- 2H-molybdenum(IV) selenide [P6_3/mmc, hexagonal], rhodium substitutional on molybdenum: r2SCAN+rVV10 Bader charge on Rh for defect charge state q = 0 0.18 e, Bader charge on Rh for defect charge state q = -1 0.11 e